Calculated properties

Calculations on C_{Si}× in wurtzite SiC (36-atom host supercell, Si-rich regime) with PET-OMAD-S (machine-learned potential) yield a defect formation energy of 4.06 eV.
With SevenNet-l3i5 (machine-learned potential), we obtain for a neutral P-on-Al antisite (site 2 of 6) in Al6P4AsSb (space group Cm) (36-atom cell, from the pure elements) a defect formation energy of 2.40 eV.
Calculations on a neutral Ta vacancy in TiTaCN (space group R3m) (28-atom cell, from the pure elements) with PET-OMAD-S (machine-learned potential) yield a defect formation energy of 3.53 eV.
With SevenNet-l3i5 (machine-learned potential), we obtain for Si_{Zr}× (site 2 of 2) in Zr2GeSiO8 (space group I-4) (24-site supercell, all Δμ = 0 relative to the elemental phases) a defect formation energy of 5.24 eV.
With DFT-PBE, we obtain for a neutral Mg vacancy (6-fold site) in MgGeO3 (space group P1) (30-atom cell, from the pure elements) a defect formation energy of 7.06 eV.
With DFT-PBEsol, we obtain for V_{Te}× (site 4 of 4) in a sheet of SnGeBi4Se4Te4 (28-site supercell, all Δμ = 0 relative to the elemental phases) a defect formation energy of 1.77 eV.
With SevenNet-l3i5+D3(BJ) (machine-learned potential), we obtain for V_{S}× (site 2 of 2) in 3R-MoS2 (biaxially strained by +1.5% in the (0001) plane, supercell of 36 atoms, molybdenum-rich) a defect formation energy of 1.59 eV.
With r2SCAN+D3(BJ), we obtain for V_{Mo}× (site 1 of 2) in Ta2Mo2SSe7 (space group P3m1) (36-site supercell, all Δμ = 0 relative to the elemental phases) a defect formation energy of 5.73 eV.
Calculations on a neutral N vacancy in wurtzite GaN (space group P63mc) (36-atom cell, N-rich) with DFT-PBEsol yield a defect formation energy of 3.99 eV.
Calculations on a neutral Te-on-S antisite in Ga4TeSe2S (space group P3m1) (32-atom cell, from the pure elements) with PBE+D4 (remark: doubtful: it includes the strain energy of another functional's geometry) yield a defect formation energy of 0.71 eV.
Calculations on V_{H}× (site 2 of 2) in KZnLaH6 (space group P3m1) (54-site supercell, all Δμ = 0 relative to the elemental phases) with WC (remark: doubtful: it includes the strain energy of another functional's geometry) yield a defect formation energy of 1.21 eV.
Calculations on a neutral Nb-on-Mo antisite in NbMoN2 (space group P63/mmc) (32-atom cell, from the pure elements) with DFT-PBE yield a defect formation energy of -1.33 eV.